First-principles data

Task: estimate the DFT (r2SCAN) result for HfVPt2 [Imma] (remark: doubtful: the cell and its end members may not have kept one structure).
Answer: energy of mixing from HfPt and VPt in the P4/nmm structure 65.62 meV/atom